r2SCAN + Kubo-Greenwood on PBEsol geometries run on CuAl2 (I4/mcm), randomly placed Pd atoms on Cu sites, 11.9 per 100 lattice sites, or 36% of the Cu sites, atoms at rest, averaged over directions finished: residual resistivity = 9.9 μΩ cm, residual resistivity per defect concentration = 0.83 μΩ cm per % of sites
HSE06 run on oxygen vacancy (V_O) in amorphous aluminum tin zinc oxide with Al:Sn:Zn = 1:2:4, mean over 3 sites with 2 Sn + 1 Zn around the O site (remark: a learned potential made the glass; not checked against measurements; the RPA puts such levels lower in energy) finished: transition level below conduction band (+2/0) = 0.46 eV, transition level below conduction band (+2/0, after any downhill hop at each charge) = 0.21 eV, transition level below conduction band (+2/0, with both charges kept at one site) = 0.69 eV
r2SCAN run on In on Zr's site in amorphous Ru50Zr50, mean over sites (remark: a learned potential made the glass) finished: Bader charge of In = 0.12 e, Bader volume of In = 19.0 Å³, magnetic moment of In = 0 μB, distance from In to its nearest atom = 2.75 Å
ωB97M-V//ωB97X-D3(BJ) run on gas-phase ion-pair formation e⁻ + YPhCl2 → YCl2⁺ + Ph⁻ + e⁻ (remark: not checked against measurements) finished: thermochemical threshold energy at 0 K = 8.94 eV
rev-vdW-DF2 run on subsurface interstitial O under the Ru(10-11) surface, the most weakly bound atom of an adsorbed layer of 4.5 O atoms/nm² (3 per cell), with the others left on the surface, most stable site up to 2.15 Å deep finished: vibrational frequency of O in the fixed host (lowest of three modes) = 483 cm⁻¹, vibrational frequency of O in the fixed host (middle of three modes) = 572 cm⁻¹, vibrational frequency of O in the fixed host (highest of three modes) = 691 cm⁻¹
r2SCAN on HSE06 geometries run on sapphire (Al2O3), complex of substitutional Zn on the Al site and H at an interstitial site, charge -1, spin 1/2, about C3 symmetry, nucleus: Al with 6 O at 1.86 to 1.98 Å, 2.79 Å from the atom with the most spin, mean of 6 alike (remark: this charge is never the stable one) finished: quadrupole coupling eQVzz/h of ²⁷Al = -3.75 MHz, net spin on the atom (in its Voronoi cell) = -0.001 electrons
HSE06 on r2SCAN+rVV10 geometries run on NaCl-type GaN with 12.5% Li and 25% Hf substitution on the cation sublattice, stress-free, one quasi-random Ga30Hf12Li6N48 cell (remark: this method missed its lab check) finished: theoretical band gap (counting any defect levels) = 2.7 eV
PBEsol run on β-Si3N4(0001) surface terminated with 6.0 OH and 6.0 NH per nm², band of the antisymmetric C-H stretch of CH3 bonded to N (the higher in wavenumber of 2 such; 3 modes per cell) at the reacting site after the step O-H* + Hf(NMe2)4 → O-Hf(NMe2)3* + HNMe2, 1.5 nm² cell (remark: the product may have lower forms) finished: mean length of the stretching bonds = 1.103 Å
ωB97M-V/SMD//B3LYP-D4 run on the intermediate in the aqueous cleavage of the Al-N bond of Al(OH)2(H2O)-NH2 (a cluster model of AlN) by H3PO4, 3 further explicit waters, etchant at 1 mol/L, a path on which the metal first binds the new group; at this point: with the bond whole and a new group other than water on the metal finished: Al-N Wiberg bond order (bond to the leaving group) = 0.35, intrinsic atomic orbital charge on the central Al = 1.45 e, intrinsic atomic orbital charge on the leaving N = -0.81 e
r2SCAN+rVV10 run on Pca2₁ Hf0.5Zr0.5O2 with Zn on 3.12% and W on 3.12% of the cation sites, stress-free, one quasi-random Hf15Zr15ZnWO64 cell, uniform polarization reversal with oxygen crossing the cation planes, through Pbcm (remark: this method missed its lab check; real films switch at far lower fields) finished: intrinsic coercive field from the path's steepest slope (forward) = 15.6 MV/cm, intrinsic coercive field from the path's steepest slope (backward) = 15.4 MV/cm
rev-vdW-DF2//r2SCAN+rVV10 run on fluorinated anatase TiO2(101), with 5.2 terminal F and 5.2 bridging F per nm², after adsorbing 0.9 HF per nm², removal of one surface atom as TiF4(g), 1.16 nm² cell (remark: not checked against measurements; an upper bound) finished: removal energy (at the easiest site found, with any ligands taken from the surface) = 1.57 eV
r2SCAN+rVV10 run on otherwise H-terminated Ge(110), reaction Si(SiH3)4(g) → Si(SiH3)3* + SiH3* (dissociative adsorption) at two bonded surface atoms (bare Ge and bare Ge), 1.36 nm² cell finished: length of the new Si-Ge bond in the product (shorter of two) = 2.39 Å, length of the new Si-Ge bond in the product (longer of two) = 2.45 Å
HSE06 run on ferroelectric orthorhombic HfO2, complex of substitutional F on the O site and substitutional Ti on the Hf site, charge 0, spin 1/2, on the O site with 3 Hf at a mean 2.10 Å, about C1 symmetry, nucleus: O with 1 Ti at 2.09 Å and 3 Hf at 2.11 to 2.22 Å, 2.09 Å from the atom with the most spin (remark: the electron may be partly the host's own) finished: isotropic ¹⁷O hyperfine coupling a = 1.71 MHz, axial ¹⁷O hyperfine coupling b (A∥ = a + 2b) = -2.92 MHz, quadrupole coupling eQVzz/h of ¹⁷O = -0.80 MHz, field-gradient asymmetry η = 0.61, net spin on the atom (in its Voronoi cell) = 0.019 electrons, net p spin on the atom (in its PAW sphere) = 0.004 electrons
LDA run on α-In2Se3-type single layer of AlInSeTe2 whose five atomic planes run Te, Al, Se, In, Te from the bottom up, the polar form is the one with its fourfold metal below, in a form with the polarity reversed, on its own relaxed lattice (remark: not checked against measurements; the gap closes away from the polar form, so it's sensitive to the k-mesh) finished: energy relative to the polar form = 95.77 meV per 5-atom cell
PBE0-D3(BJ) on r2SCAN+rVV10 geometries run on amorphous GeO2, reaction Ge-O + NH3 → Ge-NH2 + H-O of one molecule with one Ge-O bond, at one 1.75 Å bond picked for a low transition state, with the attacked Ge bonded to 4 O, and the leaving O to 2 Ge at an angle of 160° to the bond (remark: not checked against measurements; a learned potential made the glass) finished: energy of the molecule beside the bond before it reacts (relative to the free gas and the empty glass) = -1.07 eV
r2SCAN ΔSCF on r2SCAN+rVV10 geometries run on (101)-oriented α-cristobalite SiO2 with a single-silanol surface concentration of 4.9 × 10¹⁴ cm⁻², Ni atom (in CHNiO2; bonded to 2 O and C, and to 2 O of the surface) of the adsorbed product of the step O-Ni(C5H5)* + HCOOH → O-Ni(O2CH)* + CpH (earlier: NiCp2 binds at O-H and loses Cp as CpH), coverage 0.61 per nm² (remark: not checked against measurements; the product may have lower forms; about the mean of a spin-split line; functionals disagree widely; less sure for a transition metal in a compound) finished: initial-state part of the Ni 2p3/2 shift (relative to Ni bonded to 4 C in gaseous Ni(CO)4) = -0.23 eV